Calculated properties

formula & case & method & remark & result \\
\hline
gas-phase silylation MnCp2 + SiH4 → Mn(SiH3)Cp + CpH & - & transition-state theory with Eckart tunneling on PBE0-D3(BJ)//ωB97X-D3(BJ) & not checked against measurements; a ground state's spin is unsure & log₁₀ of the rate coefficient in cm³ molecule⁻¹ s⁻¹ at 100 °C in the high-pressure limit -27.8; log₁₀ of the rate coefficient in cm³ molecule⁻¹ s⁻¹ at 200 °C in the high-pressure limit -24.5; log₁₀ of the rate coefficient in cm³ molecule⁻¹ s⁻¹ at 300 °C in the high-pressure limit -22.4; log₁₀ of the rate coefficient in cm³ molecule⁻¹ s⁻¹ at 400 °C in the high-pressure limit -20.8 \\
4H-SiC & sulfur at the carbon position neighboring a vacant silicon site, 4H polytype, charge -1, C1 but nearly Cs symmetry, atom: the defect's S, with 3 Si as neighbours & r2SCAN meta-GGA & - & highest local vibrational mode (LVM) frequency with only this atom allowed to move 403 cm-1; Einstein wavenumber along the intermediate principal axis (all other atoms fixed) 395 cm-1; single-atom vibrational frequency in the softest direction with all other atoms frozen 309 cm-1 \\
Si0.5Ge0.5(100) with every dimer's Si capped by OH and its Ge by H, the OH groups on alternate sides of the row & band of the antisymmetric C-H stretch of CH3 bonded to N (the lower in wavenumber of 2 such; 8 modes per cell) at the reacting site after the step O-H* + Hf(NMe2)4 → O-Hf(NMe2)3* + HNMe2, lateral cell size 1.2 nm² & r2SCAN+rVV10 & one random arrangement of the alloy; the product may have lower forms & minimum harmonic wavenumber among the band's modes 2965 cm-1; harmonic frequency ω of the band's highest-frequency mode 3016 cm-1; ν̃_harm (E ⊥ surface) 2972 cm-1; harmonic IR band position for light polarized parallel to the surface 2992 cm-1 \\
dissociation of adsorbed CO into adsorbed C and O atoms on Ir(111) with 7.8 preadsorbed CO per nm² & simulation cell of 1.03 nm² in the surface plane & rev-vdW-DF2 & this method missed its lab check on clean surfaces' barriers; the layer rearranges into a higher form than its reference, and a lower one may exist & intrinsic activation energy of the surface step, from the adsorbed reactant 3.30 eV; reverse activation barrier from the separately adsorbed products 1.89 eV; transition-state energy relative to the gas-phase reactant 1.66 eV; TS energy shift, covered minus clean surface, gas-referenced 0.72 eV \\